Calculated properties

| Formula | Symmetry | Theory | Remark | Energy of formation [eV per atom] |
|---|---|---|---|---|
| cubic Sn2BiTaO6 | Fm-3m | r2SCAN meta-GGA | doubtful: it includes the strain energy of another functional's geometry | -1.61 |
| tetragonal Fe2CoNi2 | I4mm | PET-OMat-S (machine-learned potential) | - | -0.03 |
| GeBiSb3S7 | P3m1 | rev-vdW-DF2 | - | -0.38 |
| Sc3GaAl2N6 | Amm2 | PET-OMat-S+D3(BJ) (machine-learned potential) | - | -1.45 |
| trigonal In4TeSeS2 | P3m1 | PBE+D3(BJ) | - | -0.45 |
| Cu2SnSiO6 | R3 | MACE-MPA-0 (machine-learned potential) | - | -1.49 |
| IrCo2Si6 | Immm | r2SCAN meta-GGA | doubtful: it includes the strain energy of another functional's geometry | -0.44 |
| rhombohedral In2NI | R3m | r2SCAN+D3(BJ) | doubtful: it includes the strain energy of another functional's geometry | -0.01 |
| orthorhombic NbCrCSi | Pmm2 | DFT-LDA | - | -0.08 |
| GaIn2AsSb2 | P3m1 | r2SCAN meta-GGA | - | -0.26 |
| trigonal WSnSe2Te2 | P3m1 | rVV10 | - | -0.06 |
| monoclinic TiPt3Si4 | Pm | DFT (PBEsol) | doubtful: it includes the strain energy of another functional's geometry | -0.65 |
| monoclinic InGa3Al2N6 | Cm | PET-OMat-S+D3(BJ) (machine-learned potential) | - | -0.79 |
| Sr2TiNbO6 | I4/m | AM05 | - | -3.16 |
| monoclinic HfSnO4 | Cm | MACE-MPA-0 (machine-learned potential) | - | -2.67 |
| CdMnSe2 | R3m | DFT (PBEsol) | not the ground state | -0.38 |